Computed values

Formula  Case  Functional  Net spin on the atom (in its Voronoi cell) [electrons]
diamond cubic silicon  N at an interstitial site, charge 0, spin 1/2, about Cs symmetry, nucleus: Si with 1 N at 1.77 Å and 3 Si at 2.33 to 2.46 Å, 3.01 Å from the atom with the most spin  DD-PBE0 on HSE06 geometries  0.016